crystal	case	theory	remark	most stable charge state over the full Si bandgap [e]
regular Si-Si bond with added H and OH near the interface of Si4O5N2 on Si(001)	0.1 Å from interface 2 on the amorphous Si$_4$O$_5$N$_2$ side	TASK	one site in one model; shallow levels aren't counted; a lower structure may be missing; its depth differs with its charge	0.00
regular Si atom (as a self-trapping site) near the interface of La-doped HfO2/SiO2 on Si(001)	d = 0.3 Å on the amorphous HfO$_2$ side of interface 3 (second SiO$_2$/HfO$_2$ interface), coordinated by 5 O	r2SCAN	one site in one model; shallow levels aren't counted; a lower state of another sort isn't counted	0.00